| Crystal | Space group | Case | Theory | Remark | Result |
|---|---|---|---|---|---|
| BaSc2ZrO6 | P21/c | - | GGA-PBE | - | harmonic average of the effective mass of holes over crystal directions 2.723 m0 |
| tetragonal GeSiS4 | No. 82 | - | DFT-LDA | doubtful | harmonic average of the effective mass of holes over crystal directions 1.010 m0 |
| trigonal CdBe3S3Se | No. 156 | - | GLLB-SC | - | harmonic average of the effective mass of holes over crystal directions 0.774 m0 |
| monoclinic SnGeSi2O8 | No. 5 | +1.6% uniaxial strain along [100] | r²SCAN | - | harmonic average of the effective mass of holes over crystal directions 3.386 m0 |
| Si3GeO8 | C2 | +3.38% shear strain between [010] and [001] | WC | - | harmonic average of the effective mass of holes over crystal directions 2.499 m0 |
| orthorhombic Ge3Si11 | No. 44 | +1.5% uniaxial strain along [100] | GGA-PBEsol | doubtful: the gap is so narrow that the bands may be inverted | harmonic average of the effective mass of holes over crystal directions 0.200 m0 |
| calcite-type ScBO3 | - | +2.4% shear strain between [0001] and [1-100] | SCAN | doubtful | harmonic average of the effective mass of holes over crystal directions 1.761 m0 |
| tetragonal RbAgO | No. 139 | -1.5% biaxial strain in the (001) plane | GGA-PBE | doubtful | harmonic average of the effective mass of holes over crystal directions 3.500 m0 |
| rhombohedral SnSi4C5 | No. 160 | -1.5% biaxial strain in the (0001) plane | DFT-LDA | - | harmonic average of the effective mass of holes over crystal directions 0.604 m0; total energy per atom referenced to zero strain 8.739 meV/atom; ⟨σ∥⟩ (tension positive) -8.683 GPa |
| trigonal ScAlN2 | No. 156 | - | GGA-PBEsol | doubtful | harmonic average of the effective mass of holes over crystal directions 7.648 m0 |
| orthorhombic Zr4GeO10 | No. 71 | - | r2SCAN+D3(BJ)-ATM | doubtful | harmonic average of the effective mass of holes over crystal directions 0.923 m0 |
| Ge3Si7 | Cm | +2% biaxial strain in the (100) plane | GGA-PBE | - | harmonic average of the effective mass of holes over crystal directions 0.164 m0; total energy per atom referenced to zero strain 9.355 meV/atom; ⟨σ∥⟩ (tension positive) 3.409 GPa |
| SnCSi2O8 | C2 | - | r²SCAN | doubtful | harmonic average of the effective mass of holes over crystal directions 3.402 m0 |
| tetragonal HfTiSnSiO8 | No. 119 | at 4 GPa | r²SCAN | - | harmonic average of the effective mass of holes over crystal directions 1.477 m0 |
| NaBiO2 | R-3m | - | GGA-PBEsol | - | harmonic average of the effective mass of holes over crystal directions 2.093 m0 |
| trigonal Rb4GaNbF12 | No. 164 | - | r²SCAN | doubtful: the result may have an error that comes from the set-up or the analysis | harmonic average of the effective mass of holes over crystal directions 7.086 m0 |
| trigonal Ti2Si3C5 | No. 156 | +1.6% uniaxial strain along [1-100] | GGA-PBE | doubtful | harmonic average of the effective mass of holes over crystal directions 0.693 m0 |
| trigonal WSeS | No. 164 | +2.4% uniaxial strain along [1-100] | GFN1-xTB (tight binding) | - | harmonic average of the effective mass of holes over crystal directions 0.869 m0; total energy per atom referenced to zero strain 5.705 meV/atom; uniaxial stress (tension positive) 4.152 GPa |
| rhombohedral Li2TaSbO6 | No. 148 | - | GGA-PBE | - | harmonic average of the effective mass of holes over crystal directions 2.277 m0; Voigt–Reuss–Hill shear modulus 103.4 GPa; Hill Young's modulus EH 252.2 GPa; elastic stiffness c11 273.6 GPa; elastic stiffness c12 58.42 GPa |
| Pb2MoO5 | C2/m | +2% uniaxial strain along [010] | revPBE | - | harmonic average of the effective mass of holes over crystal directions 2.411 m0 |
| trigonal AlGa2N3 | No. 164 | on the lattice of AlSc2N3 | DFT-LDA | - | harmonic average of the effective mass of holes over crystal directions 0.771 m0 |
| trigonal Sc3Al2BN6 | No. 156 | - | GGA-PBE | - | harmonic average of the effective mass of holes over crystal directions 1.797 m0 |
| tetragonal Ba3ZrHf2O9 | No. 123 | - | GGA-PBE | doubtful | harmonic average of the effective mass of holes over crystal directions 1.186 m0 |
| orthorhombic GeTiO3 | No. 38 | - | GGA-PBEsol | - | harmonic average of the effective mass of holes over crystal directions 0.659 m0 |